Computed values

Compound; Space group; System; Functional; Remark; Result
non-crystalline In–Ga–Zn oxide with [In]:[Ga]:[Zn] = 4:1:1; -; "In atom (with a share of the trapped electrons; neighbours O at 2.17, 2.19, 2.19 and 2.27 Å; nearest metal In at 2.99 Å; 1.89 Å from the defect) at an O vacancy with one H 2.9 Å away (charge -1; as H on metal; the missing O was bonded to 3 In and 1 Zn; the metals nearest to the vacant site are In at 1.9 Å, In at 2.1 Å, Zn at 2.2 Å, In at 2.2 Å and In at 3.6 Å)"; r2SCAN ΔSCF; "not checked against measurements; a learned potential made the glass; it may ionize in a larger cell; metals trap two of the electrons, and in HSE06 such forms are almost never as stable as charge +1; without the cell's charged background, about 0.2 eV higher per unit of positive charge"; XPS chemical shift ΔE_b of the In 3d level relative to its mean in the defect-free film -0.58 eV
a-InGaO (In:Ga = 3:1); -; "In atom (bonded to 6 O; 3.12 Å from the defect) at interstitial H (charge -1; as H on metal; nearest metals In at 1.8 Å, In at 1.9 Å, In at 3.0 Å, In at 3.1 Å and In at 3.1 Å)"; LAK on r2SCAN geometries; "such values missed their lab check, which had only other elements; a learned potential made the glass; usually not the lowest form at this charge"; ¹¹⁵In NMR quadrupolar coupling parameter C_Q -165 MHz
rutile GeO2; P42/mnm; As on Ge's site next to F on O's site, charge +1, spin 1/2, about Cs symmetry, nucleus: Ge with 6 O at 1.84 to 1.93 Å, 2.84 Å from the atom with the most spin; hybrid DFT (HSE06); this charge is never the stable one; "germanium-73 quadrupole coupling constant (QCC) 20.6 MHz; nuclear quadrupole coupling asymmetry η 0.43; atomic spin population (Voronoi partitioning) 0.005 electrons; integrated s spin density inside the atomic PAW sphere 0.004 electrons; integrated d spin density inside the atomic PAW sphere 0.001 electrons"
the reaction MoO2Br2* → MoOBr2* + O* on Mo(321) precovered with 10.8 H per nm²; -; 1.11 nm² cell; harmonic transition-state theory on RPBE//rev-vdW-DF2; "it may split as it lands; a ligand has nearly left the adsorbed molecule; may be too fast, as any rise to the separated fragments isn't counted; further bonds break past the saddle"; "200 °C forward rate constant, log10(k/s⁻¹) 7.5; 300 °C forward rate constant, log10(k/s⁻¹) 8.4; 400 °C forward rate constant, log10(k/s⁻¹) 9.0"
Si dangling bond with one Ge, one O and one Si neighbour near the interface of HfO2/SiO2 on (001)-oriented Si0.75Ge0.25 strained to Si; -; 0.6 Å into the Si0.75Ge0.25 from interface 1, the upper (001) face of Si0.75Ge0.25 against SiO2, total charge +1, reaction: Si-H → bare Si + H on a nearby anion; hybrid DFT (HSE06); "one path at one site in one model; this method missed its lab check"; reverse activation energy 0.04 eV
clean Ge(111)-2×2 adatom surface; -; "reaction In(CH3)3(g) → In(CH3)2* + CH3* (dissociative adsorption; In(CH3)2 goes to the Ge rest atom and CH3 to the Ge adatom) at an adatom and the nearest rest atom (bare Ge and bare Ge), surface cell area 1.66 nm²"; transition-state theory on rev-vdW-DF2//r2SCAN+rVV10; r2SCAN+rVV10 missed its lab check on barriers; "base-10 logarithm of the rate constant (s⁻¹) at 300 °C, with the adsorbed state as the initial state 10.8; base-10 logarithm of the rate constant (s⁻¹) at 400 °C, with the adsorbed state as the initial state 11.1; base-10 logarithm of the rate constant (s⁻¹) at 500 °C, with the adsorbed state as the initial state 11.3"
BP (F-43m) with C on 1.56% of the P sites (6.7×10²⁰ cm⁻³); -; periodic array of neutral dopants, at the undoped r2SCAN lattice, no spin-orbit coupling; TASK on r2SCAN geometries; not checked against measurements; "E_VBM − E_F (pristine host, rigid bands, equal hole concentration) 0.260 eV; density of states at the Fermi energy for a rigid-band model of the pristine host with equal hole density 4e+21 per eV per cm³"
uncovered (-111) face of HfO2 in the monoclinic phase; -; one impact of a neutral 50 eV Xe atom, normal incidence, impact parameters 0.80 Å to O (1.2 Å deep) and 1.59 Å to Hf (1.2 Å deep), slab at 0 K, depth measured from the topmost host atom, positive inward; r2SCAN molecular dynamics; one trajectory, not a mean; "r(projectile–nearest atom) at t = 45.7 fs 1.95 Å; r(projectile–nearest atom) at t = 51.6 fs 2.03 Å; r(projectile–nearest atom) at t = 126.6 fs 2.66 Å; r(projectile–nearest atom) at t = 252.4 fs 2.70 Å; r(projectile–nearest atom) at t = 404.6 fs 3.05 Å; r(projectile–nearest atom) at t = 494.6 fs 4.29 Å"